| formula | symmetry | method | second-order elastic constant C<sub>11</sub> [GPa] | second-order elastic constant C<sub>12</sub> [GPa] | second-order elastic constant C<sub>13</sub> [GPa] | second-order elastic constant C<sub>22</sub> [GPa] | second-order elastic constant C<sub>23</sub> [GPa] | second-order elastic constant C<sub>33</sub> [GPa] |
|---|---|---|---|---|---|---|---|---|
| intermetallic Mo<sub>2</sub>RhPt | Pmm2 | r²SCAN | 559 | 159 | 161 | 574 | 184 | 508 |